Task: estimate the r²SCAN result for an O vacancy with added H near the interface of amorphous Al2O3 on bixbyite In2O3(001) (0.1 Å into the amorphous Al2O3 from interface 1) (remark: one site in one model; one charge is only metastable; the passivant doesn't stay bonded at the defect; the same calculation in HSE06 missed its lab check).
Answer: (+3/+2) charge-transition level measured from the valence-band top of bixbyite In₂O₃ 1.75 eV and (+3/+1) charge-transition level measured from the valence-band top of bixbyite In₂O₃ 1.69 eV